SevenNet-0+D3(BJ) (machine-learned potential) predicts that a neutral interstitial O atom in trigonal HfSnSSe3 (P3m1, no. 156) (24-atom cell, chemical potentials of the pure elements) has an E_f of -1.62 eV. PBEsol gives a neutral Ga-on-In antisite (site 1 of 2) in In2Ga3N5 (R3m) (30-atom cell, from the pure elements) an E_f of -1.48 eV. PBEsol predicts that a neutral vacant P site (site 3 of 6) in trigonal In3GaAl2P6 (P3m1, no. 156) (36-atom cell, chemical potentials of the pure elements) (remark: doubtful) has an E_f of 2.21 eV. LDA predicts that a neutral Pd-on-Pt antisite defect in rhombohedral PdPtTe2 (R3m, no. 160) (28-atom cell, chemical potentials of the pure elements) (remark: doubtful: it includes the strain energy of another functional's geometry) has an E_f of -0.10 eV. PET-OMat-S (machine-learned potential) gives a neutral Ga-on-In antisite defect (site 3 of 3) in trigonal InGaN2 (P3m1, no. 156) (36-atom cell, chemical potentials of the pure elements) an E_f of -1.29 eV. MACE-MPA-0 (machine-learned potential) predicts that a neutral Ge-on-Ca antisite defect (site 2 of 2) in monoclinic Ca2GeO4 (calcium orthogermanate) (P21/c, no. 14) (28-atom cell, chemical potentials of the pure elements) has an E_f of 4.63 eV. PET-OMat-S (machine-learned potential) predicts that a neutral C interstitial in monoclinic Ti4C3 (C2/m, no. 12) (in-plane strain: +3% biaxial, plane: (10-10), cell size: 28 atoms, μ_Ti at the Ti-rich limit) has an E_f of 0.76 eV. PET-OMat-S (machine-learned potential) gives a neutral vacant Cu site in 2H-copper gallium oxide (32-atom cell, chemical potentials of the pure elements) an E_f of 0.79 eV. PET-OMat-S (machine-learned potential) gives a neutral In-on-Sc antisite defect (site 2 of 2) in rhombohedral Sc4InN5 (R-3m, no. 166) (30-atom cell, chemical potentials of the pure elements) an E_f of 4.65 eV. r2SCAN+D3(BJ)-ATM gives a neutral C interstitial in triclinic Ti6CN5 (P-1, no. 2) (24-atom cell, chemical potentials of the pure elements) (remark: doubtful: it includes the strain energy of another functional's geometry) an E_f of 5.99 eV. PBEsol gives a neutral vacant Al site (site 1 of 2) in monoclinic InGaAl2N4 (Pm, no. 6) (32-atom cell, chemical potentials of the pure elements) an E_f of 9.03 eV. SCAN gives a neutral interstitial Li atom in trigonal WMoSe3Te (P3m1, no. 156) (24-atom cell, chemical potentials of the pure elements) (remark: doubtful: it includes the strain energy of another functional's geometry) an E_f of 0.00 eV. r2SCAN predicts that a neutral vacant S site (next to 1 Ge and 2 Sn) in monoclinic SnGeSSe (Pm, no. 6) (32-atom cell, chemical potentials of the pure elements) (remark: doubtful: it includes the strain energy of another functional's geometry) has an E_f of 2.39 eV. r2SCAN+D3(BJ) gives a neutral vacant O site in α-quartz silica (P3121, no. 152) (supercell of 27 atoms, under oxygen-rich conditions) (remark: doubtful: it includes the strain energy of another functional's geometry) an E_f of 5.90 eV. PBEsol gives a neutral Ga-on-Al antisite in Ga3AlO6 (R3) (40-atom cell, from the pure elements) an E_f of 2.95 eV. r2SCAN predicts that a neutral Li-on-Sb antisite in LiPd2Sb (Fm-3m) (32-atom cell, from the pure elements) (remark: doubtful: it includes the strain energy of another functional's geometry) has an E_f of 0.82 eV. rSCAN gives a neutral vacant Hf site in rhombohedral HfZrCN (R3m, no. 160) (28-atom cell, chemical potentials of the pure elements) (remark: doubtful: it includes the strain energy of another functional's geometry) an E_f of 5.60 eV. MACE-MPA-0 (machine-learned potential) predicts that a neutral Te-on-Se antisite defect (next to 6 Sb) in rhombohedral ScSbSe2Te (R3m, no. 160) (30-atom cell, chemical potentials of the pure elements) (remark: doubtful: it includes the strain energy of another functional's geometry) has an E_f of 0.59 eV. PET-OMat-S (machine-learned potential) predicts that a neutral Co vacancy in Na2MnCoAs2 (P-4m2) (24-atom cell, from the pure elements) has an E_f of 0.75 eV. PBEsol gives a neutral Si-on-S antisite defect in tetragonal MgAg2SiS4 (I-4, no. 82) (32-atom cell, chemical potentials of the pure elements) an E_f of 3.57 eV. r2SCAN gives a neutral Ge-on-Si antisite defect (site 5 of 10) in monoclinic GeSi5 (Cm, no. 8) (supercell of 36 atoms, under germanium-rich conditions) an E_f of 0.16 eV. PBE gives a neutral vacant Na site in monoclinic Na2Cu2TeO6 (C2/m, no. 12) (33-atom cell, chemical potentials of the pure elements) an E_f of 3.28 eV. r2SCAN+SOC predicts that a neutral vacant Te site (next to 2 Hg and 2 Zn) in monoclinic CdHg2Zn2Te5 (Cm, no. 8) (30-atom cell, chemical potentials of the pure elements) (remark: doubtful: it includes the strain energy of another functional's geometry) has an E_f of 1.62 eV. LDA predicts that a neutral vacant Ca site in cubic Ca4Al6O13 (tetracalcium trialuminate) (I-43m, no. 217) (46-atom cell, chemical potentials of the pure elements) (remark: doubtful: it includes the strain energy of another functional's geometry) has an E_f of 10.14 eV. SevenNet-0 (machine-learned potential) predicts that a neutral vacant In site (site 5 of 5) in monoclinic In5P2As3 (Cm, no. 8) (30-atom cell, chemical potentials of the pure elements) has an E_f of 2.80 eV. PBEsol predicts that a neutral Mg-on-Zn antisite defect (site 1 of 2) in tetragonal MgZn3O4 (I-42m, no. 121) (+2.4% biaxial (001) strain, 32-atom supercell, elemental reference states) has an E_f of -2.43 eV. PBE predicts that a neutral Al-on-Ru antisite defect in tetragonal RuNiAl2 (P4/mmm, no. 123) (32-atom cell, chemical potentials of the pure elements) has an E_f of 1.40 eV. AM05 predicts that a neutral vacant Ca site in EuGe2-type calcium disilicide (supercell of 27 atoms, under calcium-rich conditions) (remark: doubtful: it includes the strain energy of another functional's geometry) has an E_f of 2.61 eV. r2SCAN predicts that a neutral Mg interstitial in tetragonal Mg7La (P4/mmm, no. 123) (in-plane strain: +2% biaxial, plane: (001), cell size: 64 atoms, μ_La at the La-rich limit) (remark: doubtful: it includes the strain energy of another functional's geometry) has an E_f of 2.49 eV. PBE predicts that a neutral vacant Ti site in gamma-TiCu (P4/nmm, no. 129) (supercell of 32 atoms, under titanium-rich conditions) has an E_f of 2.78 eV. LDA gives a neutral W-on-Nb antisite defect in hexagonal NbWTe4 (P-6m2, no. 187) (24-atom cell, chemical potentials of the pure elements) (remark: doubtful: it includes the strain energy of another functional's geometry) an E_f of 1.26 eV. PBEsol gives a neutral vacant Ge site in phenacite-type germanium nitride (supercell of 28 atoms, under germanium-rich conditions) an E_f of 9.44 eV.